{"compound": "AlN", "system": "Si at an interstitial site (Si_i), +2 charge state, 1 × 10²⁰ defects per cm³, excluding scattering by free carriers, isotropic average", "method": "r2SCAN + T-matrix and Boltzmann transport", "remark": "this method missed its lab check on dopants that give free carriers; the defect's scattering is probably a little low; rough, as a distortion around the defect is nearly unstable", "lattice thermal conductivity at 200 K [W/(m K)]": 155, "lattice thermal conductivity at 400 K [W/(m K)]": 96.1, "lattice thermal conductivity at 600 K [W/(m K)]": 71.6}
{"compound": "rhombohedral ZnInGaO4", "space_group": "R3m", "system": "F on the O site (FO), orientationally averaged, ordered configuration, Ga1Zn3-coordinated O site, defect charge +1, 1×10²⁰ defects per cm³, scattering by free carriers not included", "method": "r2SCAN + T-matrix and Boltzmann transport", "remark": "this method missed its lab check on dopants that give free carriers; the defect's scattering is probably a little low; the real, disordered material conducts heat much less well", "lattice thermal conductivity at 200 K [W/(m K)]": 35.3, "lattice thermal conductivity at 400 K [W/(m K)]": 15.5, "lattice thermal conductivity at 600 K [W/(m K)]": 10.1}
{"compound": "cubic C", "space_group": "Fd-3m", "system": "Zn at an interstitial site (Zn_i), neutral point defects, number density 1·10²⁰ cm⁻³", "method": "r2SCAN + T-matrix and Boltzmann transport", "remark": "this method missed its lab check", "lattice thermal conductivity at 200 K [W/(m K)]": 741, "lattice thermal conductivity at 400 K [W/(m K)]": 367, "lattice thermal conductivity at 600 K [W/(m K)]": 328}
{"compound": "zinc-blende GeSi", "system": "Au on the Ge site (AuGe), ordered approximant, net defect charge -1 e, 1×10²⁶ defects/m³, e-ph scattering omitted", "method": "HSE06 (partly with r2SCAN force constants) + T-matrix and Boltzmann transport", "remark": "the same calculation in r2SCAN missed its lab check on dopants that give free carriers; rough, as its electronic state depends on the k-points; the real, disordered material conducts heat much less well; the force constants are rough", "lattice thermal conductivity at 200 K [W/(m K)]": 37.2, "lattice thermal conductivity at 400 K [W/(m K)]": 24.2, "lattice thermal conductivity at 600 K [W/(m K)]": 19.2}
{"compound": "4H-SiC", "space_group": "P63mc", "system": "vacancy on Si's site, 4H polytype, hexagonal (h) Si site, charge +2, no free-carrier scattering, 1e20 defects/cm³, averaged over directions", "method": "r2SCAN + T-matrix and Boltzmann transport", "remark": "this method missed its lab check on dopants that give free carriers; the defect's scattering is probably a little low; the change in the bonds probably reaches beyond the atoms calculated; a lower structure may have been missed; this charge state may not be the stable one; sensitive to a small gap between the defect's levels", "lattice thermal conductivity at 200 K [W/(m K)]": 214, "lattice thermal conductivity at 400 K [W/(m K)]": 108, "lattice thermal conductivity at 600 K [W/(m K)]": 77.7}
{"compound": "ZnO", "system": "Au on the Zn site (AuZn), q = -1, Au relaxed off-site, no electron–phonon scattering, defect density 1e20 cm⁻³, isotropic average", "method": "PBEsol (partly with r2SCAN force constants) + T-matrix and Boltzmann transport", "remark": "the same calculation in r2SCAN missed its lab check on dopants that give free carriers; the defect's scattering is probably a little low", "lattice thermal conductivity at 200 K [W/(m K)]": 31.1, "lattice thermal conductivity at 400 K [W/(m K)]": 17.8, "lattice thermal conductivity at 600 K [W/(m K)]": 12.3}
{"compound": "beta-Ga2O3", "space_group": "C2/m", "system": "P on O's site, threefold (two tetrahedral Ga neighbors) O site, charge +1, P relaxed off the site, no free-carrier scattering, 1e20 defects/cm³, averaged over directions", "method": "HSE06 (partly with r2SCAN force constants) + T-matrix and Boltzmann transport", "remark": "the same calculation in r2SCAN missed its lab check on dopants that give free carriers; the defect's scattering is probably a little low", "lattice thermal conductivity at 200 K [W/(m K)]": 20.1, "lattice thermal conductivity at 400 K [W/(m K)]": 10.0, "lattice thermal conductivity at 600 K [W/(m K)]": 6.84}
{"compound": "monoclinic ZrO2", "space_group": "P21/c", "system": "Sb on the Zr site (SbZr), +1 charge state, 1 × 10²⁰ defects per cm³, excluding scattering by free carriers, isotropic average", "method": "HSE06 (partly with r2SCAN force constants) + T-matrix and Boltzmann transport", "remark": "the same calculation in r2SCAN missed its lab check on dopants that give free carriers; the defect's scattering is probably a little low; the host's anharmonic force constants fit less well than usual", "lattice thermal conductivity at 200 K [W/(m K)]": 13.5, "lattice thermal conductivity at 400 K [W/(m K)]": 7.14, "lattice thermal conductivity at 600 K [W/(m K)]": 5.14}
{"compound": "GaAs", "system": "W on the Ga site (WGa), charge state +1, 2 unpaired electrons, free-carrier scattering neglected, defect concentration 1 × 10²⁰ cm⁻³", "method": "PBEsol (partly with r2SCAN force constants) + T-matrix and Boltzmann transport", "remark": "the same calculation in r2SCAN missed its lab check on dopants that give free carriers; the defect's scattering is probably a little low; leaves out scattering by the defect's spin or reorientation", "lattice thermal conductivity at 200 K [W/(m K)]": 29.4, "lattice thermal conductivity at 400 K [W/(m K)]": 16.6, "lattice thermal conductivity at 600 K [W/(m K)]": 11.6}
{"compound": "GaP", "system": "Co on the Ga site (CoGa), charge state -1, 3 unpaired electrons, free-carrier scattering neglected, defect concentration 1 × 10²⁰ cm⁻³", "method": "HSE06 (partly with r2SCAN force constants) + T-matrix and Boltzmann transport", "remark": "the same calculation in r2SCAN missed its lab check on dopants that give free carriers; the defect's scattering is probably a little low; leaves out scattering by the defect's spin or reorientation; the change in the bonds probably reaches beyond the atoms calculated", "lattice thermal conductivity at 200 K [W/(m K)]": 138, "lattice thermal conductivity at 400 K [W/(m K)]": 66.8, "lattice thermal conductivity at 600 K [W/(m K)]": 42.4}
{"compound": "cubic BAs", "space_group": "F-43m", "system": "Li at an interstitial site (Li_i), charge state +1, free-carrier scattering neglected, defect concentration 1 × 10²⁰ cm⁻³", "method": "PBEsol (partly with r2SCAN force constants) + T-matrix and Boltzmann transport", "remark": "the same calculation in r2SCAN missed its lab check on dopants that give free carriers", "lattice thermal conductivity at 200 K [W/(m K)]": 416, "lattice thermal conductivity at 400 K [W/(m K)]": 251, "lattice thermal conductivity at 600 K [W/(m K)]": 183}
{"compound": "BN", "space_group": "F-43m", "system": "interstitial P, charge +3, no free-carrier scattering, 1e20 defects/cm³", "method": "r2SCAN + T-matrix and Boltzmann transport", "remark": "this method missed its lab check on dopants that give free carriers; the defect's scattering is probably a little low", "lattice thermal conductivity at 200 K [W/(m K)]": 526, "lattice thermal conductivity at 400 K [W/(m K)]": 233, "lattice thermal conductivity at 600 K [W/(m K)]": 193}